| Crystal | System | Theory | Average Ge–O bond distance for coordinated carboxy groups [Å] | Mean Ge–O(hydroxo) distance [Å] | Average germanium–water bond length [Å] | Number of solute–outer water hydrogen bonds with the solute as donor | Number of hydrogen bonds accepted from outer-sphere water molecules |
|---|---|---|---|---|---|---|---|
| aqueous [Ge(C₂O₄)(OH)₂(H₂O)₂] complex | octahedral, singlet, ligand bound by 2 carboxyl O; ligand, in any protonation state: oxalate | B3LYP-D4/C-PCM with 12 explicit outer waters | 1.962 | 1.829 | 1.950 | 6 | 5 |